Simulation summary

Compound & Symmetry & System & Method & Remark & Result \\
\hline
Cd5S3Se2 & Immm & P substituting for S (site 1 of 2), 1 in 9 & r²SCAN+SOC & doubtful: it includes the strain energy of another functional's geometry & substitution energy 2.41 eV \\
2H-WSe$_{2}$ & - & $\mathrm{Ni_{W}}$ defect, 1 in 18 & DFT-LDA & doubtful: the moment doesn't fit the electron count, so bands are partly filled on this k-mesh & net spin moment of the cell 3.496 μB; largest spin moment on one atom 1.039 μB \\
Cd$_{4}$ZnS$_{4}$Te(100) & I$\bar{4}$m2 & 8.3 Å film & PET-OMat-S (machine-learned potential) & - & surface energy 0.27 J/m2 \\
CsSnTe2S & P-1 & Sb substituting for S, 1 in 6 & HSE06 hybrid DFT & - & calculated widest gap near the Fermi level 0.729 eV; calculated gap between filled and empty levels 0.000 eV \\
LaRu$_{2}$SiAs & I4mm & $\mathrm{V_{Si}}^{×}$ defect, 25-atom cell & r²SCAN+SOC & - & density of states within about 0.4 eV of the Fermi level 0.561 states/eV per atom \\
Pd$_{4}$Se$_{5}$S$_{3}$ & R3 & - & MACE-MPA-0 (machine-learned potential) & - & elastic Debye temperature 230.2 K \\
SrPb$_{3}$Ti$_{4}$O$_{12}$ & Amm2 & $\mathrm{V_{O}}^{×}$ defect (site 3 of 5), 40-atom cell, from the pure elements & OFR2 & doubtful: it includes the strain energy of another functional's geometry & formation energy 5.32 eV \\
La$_{2}$Ru$_{2}$Al & Immm & $\mathrm{La_{Al}}^{×}$ defect, 35-atom cell & r2SCAN meta-GGA & - & density of states within about 0.4 eV of the Fermi level 0.614 states/eV per atom \\